{"formula": "NbW3S4Se4", "sg": "P-6m2", "case": "-2% biaxial strain in the (0001) plane", "xc": "r²SCAN+D3(BJ)", "density of states within about 0.4 eV of the Fermi level [states/eV per atom]": 0.236, "energy relative to the unstrained cell [meV/atom]": 13.57, "mean in-plane stress, positive in tension [GPa]": -5.563}
{"formula": "NiAs-type MgTe", "case": "+1% uniaxial strain along [1-100]", "xc": "LDA", "mean electron effective mass [electron masses]": 0.26}
{"formula": "alpha-PbO", "case": "-2% uniaxial strain along [100]", "xc": "rVV10", "mean electron effective mass [electron masses]": 0.30}
{"formula": "BaCdO2", "sg": "P4/nmm", "xc": "GGA-PBEsol", "onset of strong absorption (10 per μm) [eV]": 2.786, "reflectance at 589 nm [%]": 18.96, "refractive index at 589 nm": 2.521, "extinction coefficient at 589 nm": 0.212, "refractive index at 193 nm": 1.905, "extinction coefficient at 193 nm": 1.341}